Simulation summary

2H-WSe2 (P63/mmc), Cl on Se's site next to a vacancy of Se, 2H polytype, at the measured lattice, charge +1, C3v symmetry by DFT-HSE06 => mean Cl–W distance (defect Cl to 3 W neighbours) 2.409 angstrom